Computed values

clean NiSi(010) slab (Miller indices referred to the Pnma cell with b shortest), Se atom (bonded to Si and 2 Ni of the surface) of reacted H2Se (split into Se (on Ni and Si) and 2 × H (on Si)), adsorbed at a surface density of 0.89 × 10¹⁴ per cm² by r2SCAN ΔSCF on r2SCAN+rVV10 geometries (remark: not checked against measurements; the thin slab distorts; the surface is metastable, as it has a lower form; other products may be lower) → Se 3d5/2 chemical shift from selenium bonded to 2 H in the free H₂Se molecule, vacuum-referenced by adding the adsorbate-free surface's work function -4.06 eV, initial-state Se 3d5/2 CLS vs Se bonded to 2 H in H₂Se(g), after adding Φ of the adsorbate-free surface 0.24 eV, screening contribution ΔE_scr to the Se 3d5/2 XPS shift from Se with 2 H nearest neighbours in H₂Se vapour, after adding the surface's pre-adsorption work function -4.30 eV